Simulation summary

formula; symmetry; method; volume [Å³/atom]
ScHO; No. 216; HSE; 9.7